R-3m RbHoO2(10-14)/I41/a CaZnF4(112) stack by r2SCAN+rVV10 -> work of separation 0.99 J m⁻², d_min (film–substrate) 1.91 angstrom, interface dipole potential -2.91 eV
InxAl1−xP (x = 0.75)/AlAs1−xPx (x = 0.125) heterostructure, (001) orientation, at the in-plane lattice constant of GaAs by HSE06 + SOC -> ΔEc (AlAs0.875P0.125 relative to In0.75Al0.25P) -0.097 eV, ΔEv (In0.75Al0.25P relative to AlAs0.875P0.125) 0.069 eV, calculated energy gap of In0.75Al0.25P 2.002 eV, calculated energy gap of AlAs0.875P0.125 1.974 eV
MoSi3/a-Al2O3 by r²SCAN (remark: a learned potential made the glass; this method failed a lab check: effective work function on HfO₂) -> gate electrode EWF 4.142 eV
Ta3Ca/a-Al2O3 by r²SCAN (remark: a learned potential made the glass; this method failed a lab check: effective work function on HfO₂) -> gate electrode EWF 3.261 eV
In0.375Al0.625As0.3125Sb0.6875/In0.4375Ga0.5625As0.3125Sb0.6875 heterostructure, (001) orientation, at the in-plane lattice constant of GaSb by HSE06 + SOC -> ΔEc (In0.4375Ga0.5625As0.3125Sb0.6875 relative to In0.375Al0.625As0.3125Sb0.6875) -0.639 eV, ΔEv (In0.375Al0.625As0.3125Sb0.6875 relative to In0.4375Ga0.5625As0.3125Sb0.6875) -0.318 eV, calculated energy gap of In0.375Al0.625As0.3125Sb0.6875 1.219 eV, calculated energy gap of In0.4375Ga0.5625As0.3125Sb0.6875 0.262 eV
TiAl(101) on YTaO4(010) (M′-fergusonite structure) by r2SCAN+rVV10 (remark: this method failed its lab check) -> work of separation 1.46 J m⁻², adhesion energy Wad (capped at twice the metal's surface energy) 1.46 J m⁻², contact angle 107 deg
LaIr5 on Si(110) by r²SCAN -> γ_int -1.68 J m⁻²
film of Pt2Si on Si(110), with Ga segregated at the interface by r2SCAN with HSE06 band edges (remark: this method failed its lab check) -> ΦBn 0.68 eV, ΦBp 0.44 eV